loss of OH⁺ from gaseous SiH(OH)$_2$⁺ to leave neutral SiH(OH) by ωB97M-V//ωB97X-D3(BJ) (remark: not checked against measurements) => energy of dissociation at 0 K 10.06 eV
gas-phase dissociation SiMe2Et⁺ → SiMeEt + CH3⁺ by ωB97M-V//ωB97X-D3(BJ) (remark: not checked against measurements) => energy of dissociation at 0 K 6.33 eV
breakup of the free negative ion SF$_5$Cl⁻ into SF$_4$Cl and F⁻ fragments by ωB97M-V//ωB97X-D3(BJ) (remark: not checked against measurements) => energy of dissociation at 0 K 3.24 eV
gas-phase Br-loss channel [CCl$_2$BrI]⁺ → [CCl$_2$I]⁺ + Br by ωB97M-V//ωB97X-D3(BJ) (remark: not checked against measurements; the ion is at best metastable) => energy of dissociation at 0 K 0.37 eV
gas-phase dissociation Mo(allyl)(CO)⁻ → Mo(allyl)⁻ + CO by ωB97M-V//ωB97X-D3(BJ) (remark: not checked against measurements; a ground state's spin is unsure) => energy of dissociation at 0 K 1.68 eV
gas-phase dissociation SiMe3(NEt2)⁺ → SiMe2(NEt2)⁺ + CH3 by ωB97M-V//ωB97X-D3(BJ) (remark: not checked against measurements) => energy of dissociation at 0 K 1.76 eV
gas-phase OH elimination from Ba(OH)⁺ leaving bare Ba⁺ by ωB97M-V//ωB97X-D3(BJ) (remark: not checked against measurements) => energy of dissociation at 0 K 5.25 eV
the gas-phase dissociation InMe3(NMe3)⁻ (in loosely held pieces) → InMe2(NMe3) + CH3⁻ by ωB97M-V//ωB97X-D3(BJ) (remark: not checked against measurements; the ion is at best metastable; a dipole-bound anion wouldn't show in this basis) => energy of dissociation at 0 K 2.36 eV
gas-phase dissociation dmp⁻ → (CH3)2NCH2CH2⁻ + CH2, parent molecule: 3-dimethylaminopropyl radical by ωB97M-V//ωB97X-D3(BJ) (remark: not checked against measurements) => energy of dissociation at 0 K 4.04 eV
gas-phase F-loss channel [CHF$_2$CF$_2$CHF$_2$]⁺ → [CHF$_2$CFCHF$_2$]⁺ + F, parent molecule: 1,1,2,2,3,3-hexafluoropropane by ωB97M-V//ωB97X-D3(BJ) (remark: not checked against measurements) => energy of dissociation at 0 K 2.89 eV
gas-phase dissociation GeCl2(NMe2)⁻ → GeCl2⁻ + NMe2 by ωB97M-V//ωB97X-D3(BJ) (remark: not checked against measurements) => energy of dissociation at 0 K 2.83 eV
the gas-phase dissociation Nb(NEt2)2⁻ → Nb(NEt2) + NEt2⁻ by ωB97M-V//ωB97X-D3(BJ) (remark: not checked against measurements) => energy of dissociation at 0 K 3.32 eV